At the r²SCAN with HSE06 band edges level, F on O's site in Sr2CaMoO6 (P21/c) (site 4e at 0.36 0.23 0.05) (remark: further charges may be stable) shows a PL band width W(300 K) for hole capture by the 0 state of 0.65 eV.

At the DFT-r2SCAN level, a random alloy of InDyO3 (Ia-3) shows a volume per atom of 14.0 Å^3/atom.

At the r²SCAN+rVV10 level, the K2NdP2S7 (10-2) surface (No. 14) (K termination above S) (remark: 4f levels left out) shows a tensile surface stress τ averaged over in-plane directions of 0.3 N/m.

According to DFT-r2SCAN, the ordered Ta0.75Nb0.25C (010) surface (No. 65) (Ta2C2 termination above TaNbC2 and, on the other side, TaNbC2 termination above Ta2C2) has an averaged surface energy E_surf of 1.61 J m⁻² and an average tensile surface stress (τ_11 + τ_22)/2 of 3.8 N/m.

According to DFT-HSE06, the (121) surface of La2IrO5 (I4/m) (ending in O over O and LaIrO, from the bulk band edges) has an electron affinity of 4.12 eV.

According to r²SCAN with HSE06 band edges, a Te dopant on a Sb site in Hf2ZrPt4Sb4 (No. 121) (Wyckoff position 4c at (0, 0.5, 0), growth conditions giving the defect its lowest formation energy) (remark: further charges may be stable) has a charge-state +1 formation energy (E_F at the VB maximum) of -0.11 eV and a charge-state 0 formation energy (E_F at the VB maximum) of 1.33 eV.

At the r²SCAN with HSE06 band edges level, N vacancy in YWN3 (C2/c) (site 8f at 0.13 0.24 0.15) (remark: further charges may be stable) shows a 300 K emission peak width (FWHM) for capture of a CBM electron by the +2 charge state of 0.41 eV.

According to r²SCAN+rVV10, the InSeF (100) surface (No. 12) (Se termination above F, from the bulk band edges) has an electron affinity of 4.84 eV.

According to DFT-HSE06, P vacancy in Sn2P2Se6 (P21/c) has a (1−/1+) charge transition level above the VBM of 0.90 eV and a (1−/1+) charge transition level below the CBM of 0.81 eV.

At the r²SCAN+rVV10 with HSE06 band edges level, a Tm dopant on a Cd site in Ruddlesden-Popper rubidium tetrachlorocadmate (remark: further charges may be stable) shows a N_unpaired (excluding 4f, q = +1) of 0.00 and a N_unpaired (excluding 4f, q = 0) of 1.

At the DFT-HSE06 level, a complex of a H interstitial and a Mg dopant on a Hf site in hafnium oxide (No. 29) (remark: the host may rearrange around Mg_Hf–H_i(+1); the host may rearrange around Mg_Hf(0)) shows a complex binding energy ((Mg_{Hf}–H_{i})^1+ from Mg_{Hf}^0 + H_{i}^1+, positive if bound) of 0.67 eV.

According to r²SCAN with HSE06 band edges, a F dopant on an O site in BaAgP3O9 (No. 19) (4a position with (x, y, z) = (0.12, 0.8, 0.89)) has a (1−/1+) charge transition level above the VBM of 2.65 eV and a (1−/1+) charge transition level below the CBM of 2.48 eV.